Task: estimate the B3LYP result for Fr4HgAsP in P21/m.
Answer: computed bandgap 1.14 eV

Task: estimate the LDA result for the (10-11) surface of Pt3Zn2 in R-3m (4.8 Å film) (remark: doubtful: it includes the strain energy of another functional's geometry).
Answer: surface energy σ 2.38 J/m^2

Q: What does LDA give for S_{Te} in Pd3Te4 in Fd-3m, No. 227 (dopant: S, 12.5%)?
A: The D(E) averaged from about 0.4 eV below to about 0.4 eV above E_F is 0.547 states/eV per atom.

Task: estimate the PBEsol result for a neutral O interstitial in Ti3Si2 in P4/mbm (30-atom cell, Ti-rich).
Answer: formation energy -4.32 eV